Computed values

Pt$_{12}$Ni$_3$Cu (P4/mmm) | PBEsol | unit-cell parameter a: 3.832 angstrom | unit-cell edge length c: 15.29 angstrom